Simulation summary

Formula, System, Theory, Remark, NQCC C_Q for ¹⁷O [MHz]
amorphous InGaZnO4 (cooled at 270 K/ps), "O atom (bonded to 2 In and 2 Zn at 1.97 to 2.19 Å), defect-free, quenched sample 2", r2SCAN with semicore states, such values missed their lab check; a learned potential made the glass, -2.43